Q: What does DFT (r2SCAN) give for a Ba2TmNbO6(110) slab in Fm-3m (top layer 2 O, then Ba2TmNbO2) (remark: 4f levels left out)?
A: The calculated E_gap at the surface is 3.10 eV.

Task: estimate the DFT (r2SCAN) result for a MgZn2BeO4(102) slab in I-42m (top layer O, then MgZn2BeO2).
Answer: calculated E_gap at the surface 2.77 eV